Calculated properties

formula; symmetry; theory; remark; result
Y3Ni2Al7; R-3m, rhombohedral; r²SCAN; metallic, and in good metals electrons carry most of the heat; "bulk over shear modulus 1.37; longitudinal sound speed 6.63 km/s; transverse sound speed 4.03 km/s; mean sound speed 4.45 km/s; Debye temperature 507 K; minimum lattice thermal conductivity 1.2 W/(m K)"
Pd3SnSb; Cm; r²SCAN; -; "nearest neighbours (Pd–Sn) 2.57 Å; nearest neighbours (Pd–Sb) 2.68 Å"
Ba2NiPt4Ge3; P-4m2, tetragonal; r²SCAN; -; formation energy -0.7 eV per atom
6H-perovskite Ba3LuIr2O9; -; r²SCAN; -; bulk modulus 137 GPa
KLiIrCl6; P-31c, trigonal; r2SCAN+rVV10; -; electron effective mass 13.00 electron masses
Cr2Ni5Ir2; P-1; r²SCAN; -; "field gradient Vzz (Cr) -1.39 ×10²¹ V/m²; field gradient's asymmetry (Cr) 0.62; quadrupole coupling size (Cr) 5.06 MHz; highest NQR line (Cr) 2.69 MHz"
Nb2GaB; P63/mmc, hexagonal; r²SCAN; -; "field gradient Vzz (Nb) 3.62 ×10²¹ V/m²; field gradient's asymmetry (Nb) 0.00; quadrupole coupling size (Nb) 28.0 MHz; highest NQR line (Nb) 4.67 MHz; field gradient Vzz (Ga) -13.6 ×10²¹ V/m²; field gradient's asymmetry (Ga) 0.00"
CsSrPuBr6; P-31c, trigonal; r2SCAN+U; -; "mean Bader basin volume (Cs) 41.4 Å³; mean Bader basin volume (Sr) 19.8 Å³; mean Bader basin volume (Pu) 21.7 Å³; mean Bader basin volume (Br) 44.9 Å³"